DFT results

compound  case  theory  remark  result
methylated amorphous SiO2 as a model for SiOCH, with 2.8 Si–CH3 nm⁻² and 1.4 OH nm⁻²  reaction FC6H4NH2 → C6H5FN* + H* (by N-H scission, opening one of the surface's Si-O bonds), 1.45 nm² periodic slab, gas held at 10 Pa  transition-state theory on r2SCAN+rVV10  this method missed its lab check on sticking probabilities; one patch of a glass that a learned potential made; the product can fall back, so it assumes a further step that takes 1 s; the slab may have a lower form  log10 of the net rate per site in s⁻¹, ignoring competing reactions (150 °C) -8.3; log10 of the net rate per site in s⁻¹, ignoring competing reactions (250 °C) -9.2; log10 of the net rate per site in s⁻¹, ignoring competing reactions (350 °C) -10.0; log10 of the net rate per site in s⁻¹, ignoring competing reactions (450 °C) -10.5
β-Si3N4(0001) with 6.0 OH and 6.0 NH per nm²  reaction MoF6 → MoF5* + F* (opening one of the surface's Si-N bonds), 1.50 nm² cell, gas at 10 Pa  transition-state theory on optB88-vdW//r2SCAN+rVV10  r2SCAN+rVV10 missed its lab check on sticking probabilities; a lower path may exist; includes a surface proton's move; other bonds change too; the product can fall back, so it assumes a further step that takes 1 s; the slab has a lower form; with estimated vibrations  log10 of the net rate per site in s⁻¹, ignoring competing reactions (150 °C) -25.8; log10 of the net rate per site in s⁻¹, ignoring competing reactions (250 °C) -21.9; log10 of the net rate per site in s⁻¹, ignoring competing reactions (350 °C) -20.4; log10 of the net rate per site in s⁻¹, ignoring competing reactions (450 °C) -19.4
amorphous Al2O3 with 7.2 OH/nm²  reaction C4H12NOSi* + H2 → C4H13NOSi + H* at a full inhibitor layer of bis(dimethylamino)dimethylsilane (bound by SiMe2(NMe2)2 + H* → SiC4H12N* + C2H7N; 1.8 per nm²), 1.11 nm² periodic slab, gas held at 10 Pa  transition-state theory on r2SCAN+rVV10  this method missed its lab check on layers' densities and losses; an unconfirmed saddle; one patch of a glass that a learned potential made; the slab has a lower form; with estimated vibrations  log10 of the net rate per site in s⁻¹, ignoring competing reactions (150 °C) -20.2; log10 of the net rate per site in s⁻¹, ignoring competing reactions (250 °C) -15.5; log10 of the net rate per site in s⁻¹, ignoring competing reactions (350 °C) -12.4; log10 of the net rate per site in s⁻¹, ignoring competing reactions (450 °C) -10.3
pristine (100) surface of TiN  reaction Mo(C6H6)2 → C12H11Mo* + H* (by C-H scission, on the surface's metal atoms) at a full inhibitor layer of aniline (bound by aniline → C6H6N* + ½ H2; 4.5 per nm²), 1.78 nm² periodic slab, gas held at 10 Pa  transition-state theory on rev-vdW-DF2//r2SCAN+rVV10  not checked against measurements; a spectator ligand has slipped on or left its metal; a structure isn't fully relaxed; assumes that the H is carried off; other bonds change too; with estimated vibrations  log10 of the net rate per site in s⁻¹, ignoring competing reactions (150 °C) -45.1; log10 of the net rate per site in s⁻¹, ignoring competing reactions (250 °C) -36.5; log10 of the net rate per site in s⁻¹, ignoring competing reactions (350 °C) -30.6
pristine Ru(0001)  reaction Ru(chd)(CO)3 → Ru(chd)(CO)2* + CO* (Ru(chd)(CO)3 = tricarbonyl(1,3-cyclohexadiene)ruthenium) at a full inhibitor layer of trimethoxy(propyl)silane (bound by Si(nPr)(OMe)3 → SiC6H15O3* + ½ H2; 1.9 per nm²), less one molecule per cell,, 1.57 nm² periodic slab, gas held at 10 Pa  transition-state theory on optB88-vdW//r2SCAN+rVV10  not checked against measurements; an unconfirmed saddle; with estimated vibrations  log10 of the net rate per site in s⁻¹, ignoring competing reactions (150 °C) 4.2; log10 of the net rate per site in s⁻¹, ignoring competing reactions (250 °C) 4.2; log10 of the net rate per site in s⁻¹, ignoring competing reactions (350 °C) 4.1
pristine Mo(110)  reaction Mo(PhEt)2 → Mo(PhEt)* + PhEt* (Mo(PhEt)2 = bis(ethylbenzene)molybdenum) at a full inhibitor layer of butanethiol (bound by BuSH → C4H9S* + ½ H2; 5.9 per nm²), less one molecule per cell,, 1.54 nm² periodic slab, gas held at 10 Pa  transition-state theory on rev-vdW-DF2//r2SCAN+rVV10  not checked against measurements; a structure isn't fully relaxed; from a constrained structure, not a true saddle; the final products' energy is unknown; the inhibitors move aside, over an unknown barrier; with estimated vibrations  log10 of the net rate per site in s⁻¹, ignoring competing reactions (150 °C) -96.8; log10 of the net rate per site in s⁻¹, ignoring competing reactions (250 °C) -78.5; log10 of the net rate per site in s⁻¹, ignoring competing reactions (350 °C) -66.0
amorphous TiO2 with 4.1 OH/nm²  reaction C5H13O2Si* + H2O → C5H14O3Si + H* at a full inhibitor layer of trimethoxy(propyl)silane (bound by Si(nPr)(OMe)3 + H* → SiC5H13O2* + CH4O; 2.0 per nm²), 1.46 nm² periodic slab, gas held at 10 Pa  transition-state theory on ωB97M-V//r2SCAN+rVV10  r2SCAN+rVV10 missed its lab check on layers' densities and losses; one patch of a glass that a learned potential made; the loss may only thin the layer; the reference surface relaxed to a lower form  log10 of the net rate per site in s⁻¹, ignoring competing reactions (150 °C) -12.3; log10 of the net rate per site in s⁻¹, ignoring competing reactions (250 °C) -10.0; log10 of the net rate per site in s⁻¹, ignoring competing reactions (350 °C) -8.5; log10 of the net rate per site in s⁻¹, ignoring competing reactions (450 °C) -7.3
pristine W(110)  reaction MoF6 → MoF5* + F* at a full inhibitor layer of 3-hexyne (bound by hexyne → C6H9* + ½ H2; 3.4 per nm²), 1.48 nm² periodic slab, gas held at 10 Pa  transition-state theory on r2SCAN+rVV10  not checked against measurements; a product has no bond to the surface, and might desorb; each molecule is taken to wait as the bound ion; from a constrained structure, not a true saddle; its electronic state is in doubt; the adsorbed precursor is ionized, so this holds only at about one per cell; the product can fall back, so it assumes a further step that takes 1 s; with estimated vibrations  log10 of the net rate per site in s⁻¹, ignoring competing reactions (250 °C) 0.5; log10 of the net rate per site in s⁻¹, ignoring competing reactions (400 °C) -2.1; log10 of the net rate per site in s⁻¹, ignoring competing reactions (550 °C) -4.0
amorphous HfO2 with 6.7 OH/nm²  reaction O-H* + Hf(NMe2)4 → O-Hf(NMe2)3* + HNMe2 (Hf(NMe2)4 = tetrakis(dimethylamido)hafnium) at a full inhibitor layer of methanesulfonic acid (bound by MeSO3H + OH* → CH3SO3* + H2O; 4.2 per nm²), 1.19 nm² periodic slab, gas held at 10 Pa  transition-state theory on r2SCAN+rVV10  not checked against measurements; a surface atom is drawn up, over an unknown barrier; from a constrained structure, not a true saddle; one patch of a glass that a learned potential made; other bonds change too; the top may be a constrained point on the way into the layer; with estimated vibrations  log10 of the net rate per site in s⁻¹, ignoring competing reactions (150 °C) -14.7; log10 of the net rate per site in s⁻¹, ignoring competing reactions (250 °C) -13.3; log10 of the net rate per site in s⁻¹, ignoring competing reactions (350 °C) -12.4
pristine Cu(111)  reaction HfCp(OMe)3 → Hf(C5H5)(OMe)2* + OMe* (HfCp(OMe)3 = (cyclopentadienyl)trimethoxohafnium), 0.88 nm² periodic slab, gas held at 10 Pa  transition-state theory on rev-vdW-DF2//r2SCAN+rVV10  this method missed its lab check on sticking probabilities; crowded by its periodic images; the product can fall back, so it assumes a further step that takes 1 s  log10 of the net rate per site in s⁻¹, ignoring competing reactions (150 °C) -11.1; log10 of the net rate per site in s⁻¹, ignoring competing reactions (250 °C) -12.2; log10 of the net rate per site in s⁻¹, ignoring competing reactions (350 °C) -12.8; log10 of the net rate per site in s⁻¹, ignoring competing reactions (450 °C) -13.3
hydroxylated (-111) surface of monoclinic ZrO2, with 4.5 bridging OH groups per nm²  reaction OH* + BuPO3H2 → O2P(OH)Bu* + H2O (BuPO3H2 = butylphosphonic acid), 1.33 nm² periodic slab, gas held at 10 Pa  transition-state theory on optB88-vdW//r2SCAN+rVV10  r2SCAN+rVV10 missed its lab check on sticking probabilities; an upper limit; includes a rearrangement of the surface; no saddle was found; with estimated vibrations  log10 of the net rate per site in s⁻¹, ignoring competing reactions (150 °C) 4.3; log10 of the net rate per site in s⁻¹, ignoring competing reactions (250 °C) 4.3; log10 of the net rate per site in s⁻¹, ignoring competing reactions (350 °C) 4.3; log10 of the net rate per site in s⁻¹, ignoring competing reactions (450 °C) 4.2
a-WO3 with 4.1 OH/nm² (W native oxide model)  reaction O-H* + Mo(NtBu)2(NMe2)2 → O-Mo(NtBu)(NHtBu)(NMe2)2* (Mo(NtBu)2(NMe2)2 = bis(tert-butylimido)bis(dimethylamido)molybdenum), 1.46 nm² periodic slab, gas held at 10 Pa  transition-state theory on r2SCAN+rVV10  this method missed its lab check on sticking probabilities; no saddle was found; one patch of a glass that a learned potential made; the product can fall back, so it assumes a further step that takes 1 s; with estimated vibrations  log10 of the net rate per site in s⁻¹, ignoring competing reactions (150 °C) 4.0; log10 of the net rate per site in s⁻¹, ignoring competing reactions (250 °C) 0.2; log10 of the net rate per site in s⁻¹, ignoring competing reactions (350 °C) -2.7; log10 of the net rate per site in s⁻¹, ignoring competing reactions (450 °C) -4.7